First-principles data

- L12 Fe3Ge: DFT-PBEsol magnetic moment per atom 1.56 Bohr magnetons per atom [measured: saturation moment per atom 1.65 μB (cubic)]
- In2SnPb (#119), -1% uniaxial strain along [010]: DFT-r2SCAN (remark: doubtful) average Fermi velocity 10.05 10⁵ m/s
- Rb3YCl6 (R-3), on the lattice of Rb3LaCl6: DFT-PBEsol (remark: without LO-TO splitting) highest phonon wavenumber at q = 0 (without LO–TO splitting) 250 1/cm
- MgMnC2O6 (#148), -1.5% biaxial strain in the (10-10) plane, other dimensions held: DFT-HSE06 magnetic moment per atom 0.50 Bohr magnetons per atom
- Rb2PbSe2O8 (#166): mBJ effective mass of electrons 0.68 m_e
- Au2AgZn (P4/mmm), at 4 GPa: HISS calculated band gap Eg 0.00 eV
- Hf2CN (I41/amd): DFT-PBEsol density of states within about 0.2 eV of the Fermi energy 0.216 states/eV per atom
- CdHfN2 (#156): DFT-PBEsol reciprocal of the direction-averaged inverse hole effective mass 0.350 m_e, VRH shear modulus G 61.96 GPa, aggregate Young's modulus Y (VRH) 166.8 GPa, elastic stiffness constant C11 323.7 GPa, elastic stiffness constant C12 113.1 GPa
- Ca4Ru (#221): vdW-DF3-opt2 (remark: without LO-TO splitting) highest phonon wavenumber at q = 0 (without LO–TO splitting) 207 1/cm
- Ba2SrCaTa2O9 (#164): MACE-MPA-0+D3(BJ) (machine-learned potential) heat of formation -3.27 eV per atom
- Hg3SSeTe (#8): Stillinger-Weber (force field) lowest Γ-point phonon frequency excluding acoustic modes (imaginary reported as negative) 50.37 1/cm
- Ga5P2As2Sb (#119): SOGGA calculated Eg^dir 0.497 eV